DFT results

Crystal & Symmetry & experiment & Theory & Result \\
\hline
VO2 & P63/mmc & V2O4 (P21/c): formation enthalpy = -342 kcal/mol (298 K) & r²SCAN+rVV10 & formation energy -2.32 eV per atom \\
monoclinic Sc$_8$Se$_3$S$_4$ & C2/m, No. 12 & - & DFT-r2SCAN & magnetic moment per atom 0.00 μB/atom \\
rhombohedral GdLiSe$_2$ & R-3m, No. 166 & - & r²SCAN+rVV10 & magnetic moment per atom 0.00 μB/atom \\
cubic Zn$_{11}$Pd$_2$ & I-43m, No. 217 & - & DFT-r2SCAN & atomic volume 14.1 Å3/atom \\
tetragonal BiLi$_7$Te$_2$ & I4/mmm, No. 139 & - & DFT-HSE06 & calculated energy gap 1.40 eV \\
trigonal Fe$_3$Y$_2$Si$_6$ & P-3m1, No. 164 & - & DFT-r2SCAN & site magnetic moment (max.) 1.46 μB; magnetisation μ$_{0M}$ 0.00 T; absolute value of the spin polarization at E$_F$ 0.00 %; FM stabilisation energy against the most favourable competing order -12 meV per magnetic atom \\
orthorhombic Na$_2$Ti$_2$O$_5$ (sodium dititanate) & Ima2, No. 46 & - & the study of doping limits (r²SCAN, against HSE06's band edges) & Fermi-level limit for hole doping, measured upward from the top of the valence band 1.01 eV; upper limit of the Fermi level under n-type doping, measured down from the CBM 0.31 eV \\
rhombohedral Mo$_2$WC$_2$O$_2$ & R-3m, No. 166 & - & DFT-r2SCAN & formation energy -0.73 eV per atom \\